triclinic Ba$_{16}$SrV$_{7}$I$_{48}$ (P$\bar{1}$, No. 2), (10$\bar{1}$) face by r2SCAN+U+rVV10 -> specific surface energy 0.24 J/m²
tetragonal Tl$_{2}$Cd$_{13}$Te$_{16}$ (P$\bar{4}$m2, No. 115), (112) face by r2SCAN+rVV10 -> specific surface energy 0.40 J/m²
orthorhombic MgCdZn$_{3}$O$_{5}$ (Pna2$_{1}$, No. 33), (100) face by r2SCAN meta-GGA -> specific surface energy 1.11 J/m²
orthorhombic CaLaSiO$_{3}$N (Pnma, No. 62), (010) face by r2SCAN meta-GGA -> specific surface energy 1.22 J/m²